First-principles data

compound; symmetry; system; method; Bader charge of one Ga atom 1.3 Å from the defect center [e]; Ga Bader charge averaged over 2 atoms located 2.9 Å from the center of the defect [e]; Ga Bader charge averaged over 2 atoms located 3.2 Å from the center of the defect [e]; As Bader charge averaged over 2 atoms located 3.4 Å from the center of the defect [e]; Bader charge of one Ga atom 3.9 Å from the defect center [e]; Bader charge of one Ga atom 4.2 Å from the defect center [e]
zinc-blende GaAs; F-43m; C on As's site next to S on As's site, charge 0; r2SCAN; 0.87; 0.82; 0.75; -0.67; 0.81; 0.76